amorphous Al2O3 bearing 7.2 fluorine atoms per square nanometer, surface F atom (bonded to Al; accepting an H bond from O; 0.3 Å above the adsorbate-free surface's top heavy atom) beside intact adsorbed H2O2, areal coverage of 0.90 per square nanometer by HSE06 ΔSCF on r²SCAN+rVV10 geometries (remark: its lab check passed, but had no case like this; one small patch, and a learned potential made the glass; the surface is metastable, as it has a lower form; a bond of the surface opens) → core-level F 1s binding energy (from the vacuum level of the adsorbate-free surface, calibrated to one measured line) 691.76 eV
baddeleyite-type HfO2, complex of a Nb-on-Hf substitution and a Sr-on-Hf substitution, charge -2, spin 1/2, about C1 symmetry, nucleus: Hf with 7 O at 2.07 to 2.26 Å, 3.43 Å from the atom with the most spin by HSE06 → net spin on the atom (in its Voronoi cell) 0.005 electrons, net d spin on the atom (in its PAW sphere) 0.004 electrons
hydroxylated α-cristobalite SiO2(101) (single silanols, 4.9 OH/nm²), band of the Si-O stretch of O bonded to Ge and Si (mixed with the Ge-O stretch of O bonded to Ge and Si; one mode per cell) at the reacting site after the step Ge-O-H* + Hf(NMe2)4 → Ge-O-Hf(NMe2)3* + HNMe2 (earlier: GeCl4 binds at O-H and loses Cl as HCl, then H2O replaces the grafted group's Cl with OH, releasing HCl (three times)), computational cell 1.6 nm² in area by PBEsol (remark: not checked against measurements; the product may have lower forms; rough, from few k-points) → infrared intensity (per cell, summed over both in-plane directions) 170 km/mol
an O vacancy with 2 N in place of 2 O beside it near the interface of amorphous HfO2 on amorphous In2O3, 2.4 Å into the amorphous In2O3 from interface 1 by HSE06 (remark: one site in one model; one charge is only metastable; the glass itself may hold the carrier; the defect moves or rebonds away from this site; includes a wider rearrangement of the stack; an unsure charge correction; this method missed its lab check) → transition level above valence band of amorphous In2O3 (+5/0) 2.08 eV
O monovacancy near the interface of ZnO(11-20) capped with amorphous Al2O3, at a depth of 5.3 Å in amorphous Al2O3 from interface 2, 3-fold coordinated by Al by HSE06 (remark: one site in one model) → net spin moment (charge state 0) 0.00 μB, shortest distance across the vacancy, Al-Al (charge state 0) 2.79 Å
an α-In2Se3-type monolayer of AlGaSe2Te (Se-Al-Te-Ga-Se from the bottom), relaxed from a polar start, fourfold metal below and sixfold above by LDA (remark: not checked against measurements; rough, as the gap is nearly or fully closed; the polar form is unstable; another form is lower than the polar one) → valence band maximum relative to the vacuum above -5.047 eV, conduction band minimum relative to the vacuum above -5.339 eV
reaction Al(CH3CH(CH2)CH3)3Cl* + Ni(tmeda)Cl* → Ni(CH3CH(CH2)CH3)(tmeda)Cl* + Al(CH3CH(CH2)CH3)2Cl* on Al-terminated Ni2Al3(10-11), tmeda: tetramethylethylenediamine by harmonic transition-state theory on optB88-vdW//rev-vdW-DF2 (remark: the same calculation in rev-vdW-DF2 missed its lab check on barriers; only an estimate, as no saddle converged; further bonds break past the saddle) → log10 of the forward rate constant in s⁻¹ (200 °C, per site at unit coverages) -13.9, log10 of the forward rate constant in s⁻¹ (300 °C, per site at unit coverages) -8.9, log10 of the forward rate constant in s⁻¹ (400 °C, per site at unit coverages) -5.8, log10 of the backward rate constant in s⁻¹ (300 °C, per site at unit coverages) 13.1
Al3Ir [P63/mmc], free-standing 1.2 nm thick (10-10) film, 10 atomic layers, both faces Al-terminated by PBEsol + non-self-consistent spin-orbit coupling on rescaled r²SCAN geometries (remark: partly reconstructed from the ideal cut) → density of states at the Fermi level 0.341 states/(eV atom)